Formula	Case	Functional	Result
Zn-Si co-doped h-BN-like AlN (16.7% Zn, 16.7% Si of cation sites), constrained to be planar	clamped to the wurtzite phase's (0001) plane at +3% biaxial strain, one quasi-random Al32Zn8Si8N48 cell	r2SCAN+rVV10	Q_Bader(Al), mean 2.52 e; Q_Bader(Zn), mean 1.15 e; Q_Bader(Si), mean 3.16 e; Q_Bader(N), mean -2.40 e
B-Lu co-doped h-BN-like AlN (4.17% B, 4.17% Lu of cation sites), constrained to be planar	stress-free, one quasi-random Al44B2Lu2N48 cell	r2SCAN+rVV10	Q_Bader(Al), mean 2.52 e; Q_Bader(B), mean 2.21 e; Q_Bader(Lu), mean 1.91 e; Q_Bader(N), mean -2.48 e
nonpolar layered hexagonal AlN with its layers held flat and calcium substituting for 2.08% of the cations and oxygen for 2.08% of the anions	stress-free, one quasi-random Al47CaN47O cell	r2SCAN+rVV10	Q_Bader(Al), mean 2.53 e; Q_Bader(Ca), mean 1.40 e; Q_Bader(N), mean -2.52 e; Q_Bader(O), mean -1.74 e